First-principles data

Cl on the Co site at the Σ11 (113)[1-10] symmetric tilt grain boundary of fluorite-structured CoSi<sub>2</sub>, solute coverage 1.07 atoms/nm² by RPBE (remark: not checked against measurements) -> lowest segregation energy relative to the same kind of site in bulk CoSi<sub>2</sub> (negative if bound) -0.64 eV